- Er2Mo2C3 (C2/m), (20-1) surface: DFT (r2SCAN) vacuum work function 2.65 eV
- ThWSi2 (#62), (110) facet: r2SCAN+rVV10 vacuum work function 3.79 eV
- UReB4 (Pbam), (081) surface: r2SCAN+rVV10 vacuum work function 3.93 eV
- ZrTi3Ge2 (I4mm), (110) surface: DFT (r2SCAN) vacuum work function 3.24 eV
- GeTe2 (P-3m1), (01-11) surface: r2SCAN+rVV10 vacuum work function 4.90 eV
- Th2Fe3B6 (#65), (221) facet, no spin: DFT (r2SCAN) vacuum work function 3.59 eV
- Pt2B (#194), (20-21) facet: DFT (r2SCAN) vacuum work function 5.35 eV
- VW3 (#225), (211) facet: DFT (r2SCAN) vacuum work function 4.21 eV